Simulation summary

Crystal; Symmetry; Theory; Result
NiGa₃; Cmcm, No. 63; r2SCAN meta-GGA; "wavelength of the dip in reflectivity 400 nm; R_min at the reflectivity dip 62 %"
Sr₂PtGa₂; C2/m, No. 12; r2SCAN meta-GGA; "hyperbolic window width 0.00 eV; absorptive part ε2 of the interband dielectric function averaged from 800 to 2500 nm 33"
Li₂CoCrO₄; P2/m, No. 10; HSE06 hybrid DFT; magnitude of the largest Cr magnetic moment within atomic spheres 2.43 Bohr magnetons
La₂Pd₂GeAs; P6̄m2, No. 187; r2SCAN meta-GGA; "CIE 1976 lightness 67; CIE a* 8; b* value 1; C* 8"